At the HSE12 level, zirconium vanadium nickel silicide (ZrVNi2Si4) (P4mm) shows a magnetization M of 0.2 Bohr magnetons per atom.
According to LDA+U, LuFeNSe (P4/mmm) (remark: not the ground state) has an electronic density of states near the Fermi level (within about 0.2 eV) of 0.617 states/eV per atom, a mean magnitude of the group velocity on the Fermi surface of 2.306 10⁵ m/s, a degree of spin polarisation around EF of -80.12 % and a highest spin magnetic moment among all atomic sites of 3.400 Bohr magnetons.
According to SOGGA, Cu2MoI6 (R-3) (remark: doubtful: it includes the strain energy of another functional's geometry) has an E_f of -0.3 eV atom⁻¹.
At the PBEsol level, Sc3GaAl2N6 (Cm) (+0.8% uniaxial strain along [001]) shows a volume per atom of 12 Å³ per atom.
At the LDA+U level, ordered NaZnGe0.5Sn0.5 (P-6m2) shows a volume per atom of 20 Å³ per atom.
According to LDA, nickel boride (NiB4) (R-3m) ((0001) plane strained biaxially by -1.6%) has an electronic density of states near the Fermi level (within about 0.2 eV) of 0.167 states/eV per atom, an energy relative to the unstrained structure of 4.839 meV per atom and a ⟨σ∥⟩ (tension positive) of -7.001 GPa.
According to r2SCAN, In5AlP3Sb3 (Amm2) (uniaxial [010] strain of +2.4%) has a lattice parameter a of 17.92 angstrom, a cell length b of 5.775 angstrom, a c-axis length of 5.703 angstrom, a density ρ of 5.963 g/cm³, an average nearest-neighbor distance ⟨dNN⟩ of 2.710 angstrom and a minimum distance from P to its nearest neighbors of 2.566 angstrom.
At the PET-MAD-S 1.6 (machine-learned potential) level, Ga6BAs7 (R3m) (remark: without LO-TO splitting) shows a highest-frequency Γ mode without LO–TO splitting of 621 1/cm.
At the PBEsol level, ordered Cd0.6Zn0.4S0.8Se0.2 (Imm2) shows a volume per atom of 19 Å³ per atom.
According to r2SCAN, CsRbSb2O5 (P1) (using the CsRbBi2O5 cell parameters) has an effective mass of electrons of 1.63 m_0.
At the HSE06 level, UAl2 intermetallic (Fd-3m) (remark: doubtful) shows a volume per atom of 19 Å³ per atom.
According to r2SCAN, FeIr3Pd3 intermetallic (Cm) (remark: not the ground state) has an electronic density of states near the Fermi level (within about 0.2 eV) of 0.997 states/eV per atom, a degree of spin polarisation around EF of -3.31 % and a highest spin magnetic moment among all atomic sites of 3.297 Bohr magnetons.
At the PBEsol level, TaCu intermetallic (P4/mmm) shows a reflectance (589 nm) of 49.59 %, an optical constant n at 589 nm of 2.597, an extinction coefficient k at 589 nm of 2.769, an optical constant n at 193 nm of 1.587 and an extinction coefficient k at 193 nm of 2.011.
At the PET-OMat-S (machine-learned potential) level, NiAuCu2In8 (I4/mmm) shows an E_f of -0.1 eV atom⁻¹.
According to DD-r²SCANH, Ge10H16O5 (P1) (at 2 GPa) has a computed E_gap of 4.9 eV.
At the HSE06 level, LuSbO3 (R3m) shows an effective mass of electrons of 0.63 m_0.